Computed values

According to PBEsol, orthorhombic HfZr3Rh4Cu4Zn4 [I222, No. 23] has a volume of 15 Å³/atom. At the r2SCAN+SOC level, a neutral Zn vacancy (site 1 of 2) in BaSrZn2 [R3m] (28-atom cell) shows a density of states within about 0.4 eV of the Fermi level of 0.950 states/eV per atom. At the MACE-MPA-0 (machine-learned potential) level, hexagonal La3MnGa3Ge2 [P-62m, No. 189] (remark: not the ground state) shows a shear modulus (Hill average) of 21.21 GPa, a Young's modulus (Hill average) of 55.97 GPa, an elastic constant C11 of 56.49 GPa, an elastic constant C12 of 41.47 GPa, an elastic constant C13 of 43.69 GPa and an elastic constant C33 of 122.0 GPa. According to PBEsol+DMFT, tetragonal RhPd3 [I4/mmm, No. 139] has a largest lasting moment of a d shell in the paramagnet of 0.437 μB, a largest instantaneous moment of a d shell of 1.321 μB and a mass enhancement of the quasiparticles of 1.347. At the vdW-DF3-opt2 level, tetragonal Ge3Si2C [I-4m2, No. 119] (remark: doubtful: it includes the strain energy of another functional's geometry) shows a formation energy of 0.4 eV/atom. According to r2SCAN+SOC, the Zr_Ta defect in cubic Ta3Cu [Pm-3n, No. 223] (1 out of 24) has a density of states within about 0.4 eV of the Fermi level of 1.063 states/eV per atom. According to PBEsol+DMFT, the He_i^× defect in trigonal KAgRuCl6 [P312, No. 149] (calculated in a cell of 27 atoms) has a largest lasting moment of a d shell in the paramagnet of 1.756 μB and a largest instantaneous moment of a d shell of 2.130 μB. According to r2SCAN, the (11-20) surface plane of rhombohedral VTlF2 [R-3m, No. 166] (9.8 Å slab) has a surface energy of 0.6 J/m2. According to r2SCAN+D3(BJ)-ATM, rhombohedral Sc2SbTe [R-3m, No. 166] has a density of states within about 0.4 eV of the Fermi level of 0.521 states/eV per atom. According to r2SCAN, Ba2MgS2Br2 [Fmmm] has a volume of 29 Å³/atom. According to r2SCAN, Ca4Rh4SnSi2GeN4 [Pm] has a computed band gap of 0.0 eV. According to PBEsol, the Hg_Ga defect in monoclinic Cu2Ga2S3Te [C2, No. 5] (1 out of 8) has a substitution energy of 1.4 eV. According to r2SCAN, the Sr_Ba defect (7-fold site) in triclinic Ba3Zn3Ga [P-1, No. 2] (1 out of 12) has a density of states within about 0.4 eV of the Fermi level of 0.777 states/eV per atom. According to r2SCAN, the Mn_Ru defect in tetragonal Ta2W2Ru [I4/mmm, No. 139] (1 out of 5) (remark: doubtful: a missing or small moment may come from starting with too little spin, or none) has a density of states within about 0.4 eV of the Fermi level of 0.567 states/eV per atom. At the HSE06 level, the (100) surface plane of monoclinic ScInCrF6 [C2, No. 5] (8.7 Å slab) shows a magnetic moment of 0.4 μB/atom. According to LDA, orthorhombic distrontium cuprate [Immm, No. 71] has a density of states within about 0.4 eV of the Fermi level of 0.130 states/eV per atom. According to GAM, trigonal Cs2PbF6 [P-3m1, No. 164] (remark: doubtful: it includes the strain energy of another functional's geometry) has a formation energy of -2.5 eV/atom. According to r2SCAN, monoclinic Y4Se3STe2 [C2, No. 5] has a volume of 32 Å³/atom. At the vdW-DF2 level, orthorhombic NiCu5 [Amm2, No. 38] shows a density of states within about 0.2 eV of the Fermi level of 0.415 states/eV per atom. According to r2SCAN+rVV10, the (110) surface of NiCuAl2 [Fm-3m] (10.3 Å film) (remark: doubtful) has a density of states within about 0.2 eV of the Fermi level of 0.329 states/eV per atom. According to HSE06, vanadium incorporated on the nickel sublattice in B2 nickel monoaluminide (1 out of 16) has a substitution energy of 1.9 eV. At the PBEsol level, a (001) film of VW (about 9 Å thick ({110} on the underlying cubic axes), with Ti for the outermost V) shows a density of states within about 0.2 eV of the Fermi level of 1.055 states/eV per atom. At the HSE12 level, the (11-20) surface plane of hexagonal Ti4SnBiN2 [P-6m2, No. 187] (6.4 Å slab) (remark: doubtful: it includes the strain energy of another functional's geometry) shows a surface energy of 1.3 J/m2. According to BEEF-vdW, Sr2CoReO6 [P21/c] (remark: not the ground state) has a magnetic moment of 0.2 μB/atom. According to HSE06, the (11-20) surface plane of rhombohedral W4C3 [R-3m, No. 166] (4.5 Å slab) has a work function of 4.6 eV. At the PET-OMAD-S (machine-learned potential) level, the (110) surface of Pt3Ag5 [P4/mmm] (4.0 Å film) shows a surface energy of 1.5 J/m2. According to HSEsol, the (010) surface plane of orthorhombic thallium(III) fluoride [Pnma, No. 62] (10.6 Å slab) has an electron affinity of 7.7 eV. At the HISS level, the (001) surface plane of tetragonal Li2Cu2TiS4 [I-42m, No. 121] (22.5 Å slab) shows a computed smallest direct gap of 3.295 eV. According to r2SCAN, zinc-blende AlAs [F-43m] has a computed widest gap near the Fermi level of 1.805 eV and a computed gap between filled and empty levels of 1.805 eV. In the lab, it shows a band gap of 2.16 eV (approximate). According to HISS, trigonal TaPt3Se8 [P-3m1, No. 164] has a density of states within about 0.4 eV of the Fermi level of 0.143 states/eV per atom. According to PBEsol, the Co_Au defect in bcc gold (1 out of 32) (remark: doubtful) has a net spin moment of the cell of 1.772 μB. According to HSE06, the V_Zn^× defect (site 4 of 4) in monoclinic Mg4Zn4S7Se [Pm, No. 6] (calculated in a cell of 32 atoms) has a mean outward shift of the defect site's first shell of neighbours of 0.208 Å and a largest shift of a host atom of 0.330 Å.